1. decomposition of chemisorbed or physisorbed C2H5 to surface-bound C2H4 and H on Hf/N-terminated HfN(100): rev-vdW-DF2 (remark: not checked against measurements) reaction energy (each species adsorbed separately) 0.37 eV